Calculated properties

Li5Pd (P-62m)
functional: r2SCAN
remark: without LO-TO splitting
highest zone-center phonon frequency: 429 cm-1

Cu2LiTlBr4 (I222)
functional: PBEsol
remark: without LO-TO splitting
highest zone-center phonon frequency: 303 cm-1

2H-AuAlO2 (P63/mmc)
functional: PBEsol
remark: without LO-TO splitting
highest zone-center phonon frequency: 773 cm-1

Hg2Cd2S3Se (Amm2)
functional: r2SCAN
remark: without LO-TO splitting
highest zone-center phonon frequency: 285 cm-1